formula  symmetry  system  method  result  observed
PdInSb  P42/mmc  -  r2SCAN+rVV10  mass density 8.47 g/cm^3; formation energy with respect to competing phases 45 meV per atom; cohesive energy (E_coh) 3.69 eV atom⁻¹; electronic DOS g(EF) 0.32 per eV per atom  -
monoclinic Ni3Pd7  C2/m  -  r2SCAN  mass density 11.00 g/cm^3; cohesive energy (E_coh) 4.25 eV atom⁻¹  -
cubic strontium dihydride  Fm-3m  -  r2SCAN  mass density 2.96 g/cm^3; formation energy with respect to competing phases 28 meV per atom; cohesive energy (E_coh) 2.79 eV atom⁻¹  SrH2 (Pnma): cohesive energy 2.69 eV per atom; SrH2 (orthorhombic, Pnma): density 3.26 g/cm³
monoclinic Cd5OS4  P2_1  -  r2SCAN+rVV10  mass density 5.13 g/cm^3; formation energy with respect to competing phases 35 meV per atom; cohesive energy (E_coh) 3.04 eV atom⁻¹  -
TmCoGa3  Pnma  -  r2SCAN  mass density 8.72 g/cm^3; formation energy with respect to competing phases 21 meV per atom; electronic DOS g(EF) 0.39 per eV per atom  -
tetragonal MgBeO2  I-42d  -  r2SCAN  mass density 3.00 g/cm^3; cohesive energy (E_coh) 5.62 eV atom⁻¹  -
rhombohedral Sc2SnSb  R-3m  -  r2SCAN  mass density 5.39 g/cm^3; formation energy with respect to competing phases 124 meV per atom; cohesive energy (E_coh) 4.25 eV atom⁻¹; electronic DOS g(EF) 0.448 per eV per atom  -
tetragonal Ba2BeN2  I4/mmm  -  r2SCAN  mass density 5.06 g/cm^3; formation energy with respect to competing phases 30 meV per atom; cohesive energy (E_coh) 4.35 eV atom⁻¹  -
trigonal Sc3Co8Sn  P3m1  NSP calculation  r2SCAN  mass density 7.73 g/cm^3; cohesive energy (E_coh) 4.46 eV atom⁻¹; electronic DOS g(EF) 1.433 per eV per atom  -
Ca5La  P-6m2  -  r2SCAN  mass density 2.21 g/cm^3; formation energy with respect to competing phases 5 meV per atom; cohesive energy (E_coh) 2.39 eV atom⁻¹; electronic DOS g(EF) 0.46 per eV per atom  -
orthorhombic TKP  Pnma  -  r2SCAN  mass density 2.63 g/cm^3; formation energy with respect to competing phases -186 meV per atom; cohesive energy (E_coh) 4.56 eV atom⁻¹  density 2.6 g/cm³ (298 K)
orthorhombic Rb3AuSn4  Pmmn  -  r2SCAN  mass density 4.84 g/cm^3; formation energy with respect to competing phases -46 meV per atom; cohesive energy (E_coh) 2.71 eV atom⁻¹  -
rhombohedral tristrontium aluminate  R-3  -  r2SCAN  mass density 4.06 g/cm^3; formation energy with respect to competing phases 29 meV per atom; cohesive energy (E_coh) 5.88 eV atom⁻¹  -
monoclinic silver fluosilicate  C2/m  -  r2SCAN  mass density 5.08 g/cm^3; formation energy with respect to competing phases -45 meV per atom; cohesive energy (E_coh) 4.18 eV atom⁻¹  -
orthorhombic BiInO4  Cmmm  -  r2SCAN  mass density 8.03 g/cm^3; formation energy with respect to competing phases 27 meV per atom; cohesive energy (E_coh) 3.97 eV atom⁻¹  -
tetragonal NdTb3Zn2  P4/mmm  -  r2SCAN  mass density 7.90 g/cm^3; formation energy with respect to competing phases 17 meV per atom; electronic DOS g(EF) 1.03 per eV per atom  -